Calculated properties

compound, symmetry, system, method, surface energy γ [J m-2]
KScTe2, "R-3m, No. 166", (10-11) slab, r²SCAN, 0.38